DFT results

crystal	space group	system	theory	remark	result
AlZn$_2$Pd$_3$Zr$_3$	Cm	Ga$_{Zn}$, 1 in 12	r2SCAN	-	energy of substitution -0.6 eV
Al$_4$CuTi$_5$	P4/mmm	-	PET-OMat-S (machine-learned potential)	-	bulk elastic modulus 111 GPa
Ag$_2$Pd$_5$	C2/c	Pb$_{Ag}$, 25% Pb	v2-sregTM	-	density of electronic states g(E) within roughly 0.4 eV on either side of the Fermi level 1.014 states/eV per atom
NiMg$_{11}$Sr	P$\bar{1}$	Ni$_{i}$[0], 26-atom cell	vdW-DF2	-	density of electronic states g(E) within roughly 0.4 eV on either side of the Fermi level 0.505 states/eV per atom
wurtzite boron phosphide	-	Pd$_{B}$, 1 in 36	PBEsol	-	calculated ε(lowest unoccupied) − ε(highest occupied) 0.000 eV
Al$_4$Ga$_2$AsSb$_5$	P3m1	Pb$_{Al}$ (site 2 of 4), 1 in 16	DSH	doubtful	total magnetization of the cell 0.000 μ_B; maximum spin magnetic moment on a single atom 0.000 μ_B
CoFeZr$_4$	I422	Va$_{Fe}$[0], 24-atom cell, from the pure elements	HSE06	doubtful: it includes the strain energy of another functional's geometry	formation enthalpy 0.6 eV
CuAgSc$_4$	P4/mmm	-	PET-OMat-S (machine-learned potential)	-	E$_f$ -0.1 eV per atom
delafossite copper gallium oxide	-	Mn$_{Cu}$, 14.3% Mn	PBEsol	-	total magnetization of the cell 4.074 μ_B; maximum spin magnetic moment on a single atom 3.422 μ_B
InCuTiMg	P4mm	-	PBEsol	-	E$_f$ -0.1 eV per atom
ordered InP$_{0.5}$As$_{0.25}$Sb$_{0.25}$	Cm	Se$_{As}$ (site 2 of 2), 1 in 4	HSE06	-	calculated ε(lowest unoccupied) − ε(highest occupied) 0.000 eV
Ni$_2$Pt$_4$Co$_3$	-	(100) slab, about 8 Å thick (on the ordered crystal's own axes)	HSE06	-	E$_{vac}$ − E$_F$ 4.3 eV
Zn$_7$S$_4$Te$_3$	R3m	In$_{Zn}$ (site 7 of 7), 1 in 21	HSE06	-	calculated widest DOS gap near the Fermi level E$_F$ 0.804 eV; calculated ε(lowest unoccupied) − ε(highest occupied) 0.000 eV
SrLaGa2	P-1	neutral Ga interstitial, 32-atom cell	HSE06	-	density of electronic states g(E) within roughly 0.4 eV on either side of the Fermi level 0.482 states/eV per atom
Mo$_3$V$_2$Ta$_3$	Immm	-	SevenNet-0 (machine-learned potential)	-	E$_f$ -0.2 eV per atom
SnCdPb$_2$Se$_4$	R$\bar{3}$m	Va$_{Se}$[0] (next to 3 Cd and 3 Pb), 32-atom cell, from the pure elements	mBEEF	doubtful: it includes the strain energy of another functional's geometry	formation enthalpy 2.2 eV
CrCdF$_6$	R$\bar{3}$	Cr$_{Cd}$[0], 32-atom cell	r2SCAN	-	calculated widest DOS gap near the Fermi level E$_F$ 1.331 eV; calculated ε(lowest unoccupied) − ε(highest occupied) 0.000 eV
Au$_2$ScMg	-	(110) slab, about 9 Å thick, with Cu for the outermost Au	PBEsol	-	density of electronic states g(E) within roughly 0.2 eV on either side of the Fermi level 0.609 states/eV per atom
Au$_3$TlO$_6$	C2/m	-	SevenNet-0+D3(BJ) (machine-learned potential)	-	bulk elastic modulus 66 GPa
Ca4PoTe3	Pm-3m	-	r2SCAN	-	E$_f$ -1.8 eV per atom
LiRaFeF6	P312	(11-20) surface, 8.0 Å film	HSE06	-	avg. NN distance r$_{NN}$ 1.949 Å; film thickness measured between the outermost atomic centers 7.263 Å; minimum nearest-neighbour distance 1.773 Å
ordered In$_{0.5}$Al$_{0.5}$P$_{0.25}$As$_{0.75}$	Amm2	Al$_{i}$[0], 32-atom cell	optB86b-vdW	-	calculated ε(lowest unoccupied) − ε(highest occupied) 0.000 eV
BaTlAs	P3m1	(11-20) surface, 9.2 Å film	LDA	-	VBM depth below vacuum 3.7 eV
ordered In$_{0.625}$Ga$_{0.375}$As	P3m1	As$_{Ga}$[0], 32-atom cell, from the pure elements	vdW-DF2	doubtful: it includes the strain energy of another functional's geometry	formation enthalpy 1.8 eV
VIr2	I41/amd	(001) surface, 17.3 Å film	optB88-vdW	-	calculated VBM–CBM gap 0.0 eV
ordered W$_{0.75}$Mo$_{0.25}$C	P$\bar{6}$m2	-	PBEsol	-	elastic constant C$_{33}$ 962.2 GPa; elastic constant C$_{44}$ 308.7 GPa; Poisson's ratio (Voigt–Reuss–Hill average) 0.210; polycrystalline longitudinal sound velocity 7.460 km/s; polycrystalline transverse sound velocity 4.518 km/s; Debye temperature from elastic constants 684.3 K
InAg$_2$Au$_2$	R3m	Va$_{Ag}$[0] (next to 9 Ag and 3 In), 35-atom cell, from the pure elements	PBEsol	-	formation enthalpy 0.8 eV
ordered Cd$_{0.125}$Zn$_{0.875}$S$_{0.75}$Se$_{0.25}$	P1	Va$_{Zn}$[0] (site 5 of 7), 32-atom cell, from the pure elements	AM05	doubtful: it includes the strain energy of another functional's geometry	formation enthalpy 3.2 eV
AuCaSb	-	(10$\bar{1}$0) slab, about 8 Å thick, with Hg for the outermost Au	WC	-	E$_{vac}$ − E$_F$ 4.5 eV
GaCu$_2$Y$_2$	Immm	-	PBEsol	-	Debye temperature from elastic constants 280.1 K
Ag$_3$Pt(010)	C2/m	5.7 Å film	PET-MAD-S 1.6 (machine-learned potential)	-	surface energy per unit area 1.3 J m-2
Ta$_2$HfK$_3$O$_9$	P$\bar{3}$m1	Sb$_{Ta}$, 1 in 6	PBEsol	-	density of electronic states g(E) within roughly 0.4 eV on either side of the Fermi level 0.403 states/eV per atom